- WMoB (P4/mbm): DFT-r2SCAN energy of formation -0.30 eV/atom